Simulation summary

Hf substituting for Sr in SrAgCu2Sb2 (P-3m1) (1 in 4) was studied in HSEsol, where its DOS within ~0.4 eV of EF equals 0.225 states/eV per atom.
orthorhombic Au2 Cu1 Pb1 Te4 (Fmm2) was studied in r2SCAN+rVV10, where its DOS within ~0.4 eV of EF equals 0.497 states/eV per atom.
Within r2SCAN+D3(BJ)+SOC, iodine incorporated on the tellurium sublattice in tetragonal Cu2 Si1 Te4 (I4̄2m) (x_I = 3.12%) is found to have a DOS within ~0.4 eV of EF of 0.561 states/eV per atom.
The neutral nickel vacancy (site 2 of 3) in hexagonal Co1 Ni7 (P6̄m2) (24-atom supercell) was studied in r2SCAN, where its DOS within ~0.4 eV of EF equals 1.269 states/eV per atom, its degree of spin polarisation around EF equals -77.19 %, its net spin magnetisation per cell equals 20.64 Bohr magnetons and its largest single-site spin moment (m_max) equals 2.110 Bohr magnetons.